When the initial uptake of HfCl4 with no inhibitor on bare Ir(111) vs. a-SiO2 (4.1 OH/nm²) (at 10 Pa precursor) is calculated with transition-state theory on rev-vdW-DF2//r2SCAN+rVV10 (no better than guessing on published processes) (remark: this method missed its lab check on sticking probabilities; first steps on ideal surfaces, not a film's selectivity; one patch of a glass that a learned potential made; the limits are for a further step that takes 1 s or no time; the slab has a lower form; this approach missed its lab check on selectivity; uptake on Ir(111) may be too high), the lower limit of log10 of the uptake-rate ratio Ir(111)/SiO2 at 250 °C is -3.8, the lower limit of log10 of the uptake-rate ratio Ir(111)/SiO2 at 350 °C is -5.2, the upper estimate of log10 of the uptake rate on Ir(111) relative to SiO2 at 250 °C is 0.4 and the upper estimate of log10 of the uptake rate on Ir(111) relative to SiO2 at 350 °C is 1.0.
When CH3CH2CH3 on Si-terminated NbSi2(10-12) is calculated with r2SCAN+rVV10//rev-vdW-DF2 (remark: the same calculation in rev-vdW-DF2 missed its lab check on binding energies), the ΔG_ads (harmonic approximation, 200 °C, 10 Pa) is 0.76 eV, the ΔG_ads (harmonic approximation, 300 °C, 10 Pa) is 0.97 eV and the ΔG_ads (harmonic approximation, 400 °C, 10 Pa) is 1.18 eV.
We ran optB88-vdW//r2SCAN+rVV10 on the reaction O-[C6H15Si]* + HfCl4 → O-HfCl3* + [C6H15Si]Cl at a full inhibitor layer of butyl(dimethylamino)dimethylsilane (bound by SiMe2(nBu)(NMe2) + H* → SiC6H15* + C2H7N; 2.1 per nm²), less one molecule per cell, on amorphous SiO2 with 4.1 OH per nm² (1.45 nm² cell) (remark: not checked against measurements; one patch of a glass that a learned potential made; the slab has a lower form) and found that its transition-state energy referenced to the reactants at infinite separation is 0.50 eV, its activation barrier from the adsorbed state is 1.53 eV, its reaction energy to the adsorbed products, relative to the separated reactants is -0.57 eV and its ΔE_rxn (separated reactants → separated products) is 0.07 eV.
We ran LAK on r2SCAN geometries on an O atom (bonded to 1 In and 3 Zn at 2.00 to 2.11 Å) in amorphous 5:1:6 indium-gallium-zinc oxide (pristine structure from quench run 2) (remark: such values missed their lab check; a learned potential made the glass) and found that its ¹⁷O quadrupolar coupling constant C_Q is -3.19 MHz.
When the band of the O-H stretch of OH bonded to two Zr (4 modes per cell) at the reacting site before the step O-H* + MoO2Cl2 → O-MoO2Cl* + HCl on hydroxylated m-ZrO2(-111) surface at a bridging OH coverage of 4.5 nm⁻² (A_cell = 1.3 nm²) is calculated with r2SCAN+rVV10 (remark: such values missed their lab check in r2SCAN+rVV10), the intensity-weighted centroid of the harmonic frequencies is 3771 cm-1, the Morse-corrected vibrational frequency is 3583 cm-1 and the harmonic wavenumber with deuterium substituted for hydrogen is 2743 cm-1.
When gaseous CClBrI2 (name: bromochlorodiiodomethane) is calculated with ωB97M-V//ωB97X-D3(BJ), the proportion of I 5p character in the extra electron's orbital in the optimised anion structure is 49 %, the proportion of C 2p character in the extra electron's orbital in the optimised anion structure is 21 %, the proportion of C 2s character in the extra electron's orbital in the optimised anion structure is 15 %, the proportion of Br 4p character in the extra electron's orbital in the optimised anion structure is 6 %, the proportion of Cl 3p character in the extra electron's orbital in the optimised anion structure is 5 % and the rms radius of the anion orbital holding the extra electron after geometry relaxation is 2.3 angstrom.
When an interstitial hydrogen atom adjacent to an interstitial hydrogen atom in ferroelectric orthorhombic HfO2 (lowest-energy structure taken separately for each charge) is calculated with DD-r2SCAN (remark: not checked against measurements), the charge-state transition level (0/−2) referenced to the VBM is 4.51 eV, the pressure coefficient of ε(0/-2) − E_V is 4 meV/GPa and the rate of change with pressure of E_C − E_T for the (0/-2) level is 7 meV/GPa.
We ran transition-state theory on rev-vdW-DF2//r2SCAN+rVV10 on the reaction SiH2Cl2(g) → SiHCl2* + H* (dissociative adsorption; SiHCl2 goes to the Sn atom and H to the Ge atom) at neighbouring atoms of two dimers in one row (bare Ge and bare Sn) on 2×1 reconstruction of the clean Ge(001) surface (lateral cell area of 2.56 nm²) (remark: r2SCAN+rVV10 missed its lab check on barriers) and found that its log rate (base 10, s⁻¹ per free site) with the gas at 1 Torr as the initial state, at 300 °C is -1.3, its log rate (base 10, s⁻¹ per free site) with the gas at 1 Torr as the initial state, at 400 °C is -0.9, its log rate (base 10, s⁻¹ per free site) with the gas at 1 Torr as the initial state, at 500 °C is -0.6, its log10 of the surface reaction rate constant in s⁻¹, starting from the adsorbed state, at 300 °C is 6.9, its log10 of the surface reaction rate constant in s⁻¹, starting from the adsorbed state, at 400 °C is 7.5 and its log10 of the surface reaction rate constant in s⁻¹, starting from the adsorbed state, at 500 °C is 8.1.
When Rh solute atom at an Ir lattice site, coherent TB on (111), in Ir (#225) is calculated with PBEsol on r2SCAN geometries (remark: not checked against measurements), the E_seg at the site nearest the fault plane, negative for binding is -0.038 eV.
When the gas-phase reaction Sn(NEt2)2 → SnH(NEt2) + EtN=CHMe is calculated with PBE0-D3(BJ) (remark: not checked against measurements), the single-step enthalpy barrier at 298 K is 115.2 kJ mol⁻¹ and the Δ‡S (one step, 298 K, 1 bar) is -7 J/(mol K).
When a substitutional antimony impurity at the tellurium site in zinc-blende ZnTe is calculated with r2SCAN+rVV10, the number of unpaired electrons in the 0 charge state is 1 and the number of unpaired electrons in the -1 charge state is 0.0.
When the reaction Zr-O + H2O → Zr-OH + H-O of one molecule with one Zr-O bond in amorphous Zr2Al2O7 network (bond selected as typical, Zr–O distance 2.06 Å, first shell of 8 O for the attacked Zr and 3 Zr for the leaving O, Zr–O–Zr angles involving the bond 111°, 121°) is calculated with r2SCAN+rVV10 (remark: this method missed its lab check on reaction energies; a learned potential made the glass; other bonds change too; the search is unsure in glasses with a metal; the attacked bond doesn't fully break), the E(product) − E(empty glass) − E(free molecule) is 1.51 eV.
We ran HSE06 on an O vacancy with added 2 H near the interface of HfO2 on Si(001) (0.3 Å into the amorphous HfO2 from interface 1, the upper (001) face of Si against HfO2) (remark: one site in one model; the defect moves or rebonds away from this site; a nearby site is lower; not checked against measurements) and found that its total detachment energy of 2 H to free atoms at unchanged charge state 0 is 4.73 eV and its binding energy (positive if bound) relative to 2 free H atoms (Fermi level at the CBM of Si) is 4.73 eV.
We ran r2SCAN-D4//ωB97X-D3(BJ) on the AgCl + NH3 dissociation channel of the isolated AgCl(NH3) molecule (remark: not checked against measurements) and found that its BDE at 0 K is 1.36 eV.
We ran r2SCAN+rVV10//rev-vdW-DF2 on the dissociation of adsorbed SiCl3OCH3 into adsorbed CH3O and SiCl3 on the Si-terminated TaSi2(10-12) surface (remark: the same calculation in rev-vdW-DF2 missed its lab check; DFT didn't follow the whole path) and found that its forward barrier E_a,fwd, referenced to the adsorbed reactant is 0.46 eV and its transition-state energy relative to the gas-phase reactant is -0.06 eV.
We ran r2SCAN+rVV10 on the reaction Si-H* + GaEt3 → Si-GaEt2* + C2H6 (ligand exchange on a hydrogen-ended surface) on Si(100)-(2×1), with one H on each dimer atom (1.18 nm² cell) (remark: its k-points omit Γ, so the gap may be too wide) and found that its vacuum-referenced highest occupied level of the unreacted slab is -5.25 eV, its E_LUMO of the slab vs. vacuum (before the step) is -3.56 eV and its slab HOMO energy vs. vacuum after reaction (any gas-phase product removed) is -4.95 eV.
When an O atom (bonded to 1 In, 2 Ga and 1 Zn at 1.88 to 2.29 Å) in amorphous In-Ga-Zn oxide (In:Ga:Zn = 2:2:1) (defect-free, quenched sample 7) is calculated with r2SCAN with semicore states (remark: such values missed their lab check; a learned potential made the glass), the ¹⁷O quadrupolar coupling constant C_Q is -2.90 MHz.
When the reaction EtI → C2H5* + I* (EtI = iodoethane) on W (110), bare (1.13 nm² surface unit cell, gas-phase pressure of 10 Pa) is calculated with transition-state theory on r2SCAN+rVV10 (remark: this method missed its lab check on sticking probabilities; with estimated vibrations), the log10 of the net turnover frequency in s⁻¹ at 150 °C, neglecting competing reactions is 4.3, the log10 of the net turnover frequency in s⁻¹ at 250 °C, neglecting competing reactions is 4.3, the log10 of the net turnover frequency in s⁻¹ at 350 °C, neglecting competing reactions is 4.2 and the log10 of the net turnover frequency in s⁻¹ at 450 °C, neglecting competing reactions is 4.2.
We ran scalar-relativistic MP2 on the isolated neutral I–Os diatomic system (lowest-lying state found, measured from the free-atom dissociation limit) (remark: not checked against measurements; lacks spin-orbit coupling, which matters here) and found that its pair interaction energy at an interatomic distance of 1.2 Å is 136.7 eV, its pair interaction energy at an interatomic distance of 1.3 Å is 88.99 eV, its pair interaction energy at an interatomic distance of 1.4 Å is 57.20 eV, its pair interaction energy at an interatomic distance of 1.5 Å is 36.23 eV, its pair interaction energy at an interatomic distance of 1.6 Å is 22.55 eV and its pair interaction energy at an interatomic distance of 1.8 Å is 7.340 eV.
When MoCl5 adsorbed on a full inhibitor layer of phenol (bound by phenol + OH* → C6H5O* + H2O; 3.6 per nm²), less one molecule per cell, on a-Al2O3 with an OH site density of 7.2 sites/nm² (1.11 nm² surface unit cell, gas-phase pressure of 10 Pa) is calculated with transition-state theory on HSE06-D3(BJ)//r2SCAN+rVV10 (remark: not checked against measurements; one patch of a glass that a learned potential made; the slab has a lower form; with estimated vibrations), the common logarithm of the fraction of sites occupied by the intact molecule at equilibrium at 400 °C, disregarding reactions is -2.3.
We ran rev-vdW-DF2 on the band of the bend of CH bonded to two C and Ru (mixed with the skeletal bend at CH bonded to two C and Ru; the 5th highest in wavenumber of 7 such; one mode per cell) at the reacting site after the step aniline → NHPh* + H* (aniline dissociates at a bond to H) on Ru(0001) with no preadsorbed species (A_cell = 1.0 nm²) (remark: not checked against measurements; the product may have lower forms) and found that its infrared intensity per cell for polarization perpendicular to the surface is 0.2 km/mol.
We ran HSE06 on r2SCAN+rVV10 geometries on La-doped wurtzite Al0.75Sc0.25N with La on 16.7% of cation sites ((0001)-oriented film at +3% epitaxial strain, biaxial, one Al28Sc12La8N48 special quasirandom structure, uniform switching through the hexagonal layered (h-BN-type) phase) and found that its theoretical electronic band gap (at the transition state) is 2.21 eV.
We ran CCSD(T)//ωB97X-D3(BJ) on the gas-phase electron-impact dissociative ionization e + TiCl3(NH2) → TiCl3⁺ + NH2 + 2e (remark: not checked against measurements; some of this molecule's thresholds have a large triples correction) and found that its E_th (thermochemical, 0 K) is 12.40 eV.
When the V_Al–Cl complex in AlNi (#221) (Cl adjacent to 8 Ni and 5 Al, including the cost of creating the vacancy, HCl as Cl source with H2 as by-product, elemental reservoir for the removed Al) is calculated with PBEsol on rescaled r2SCAN geometries (remark: not checked against measurements), the solution energy without ZPE correction is 4.49 eV and the E_sol incl. r2SCAN ZPE is 4.46 eV.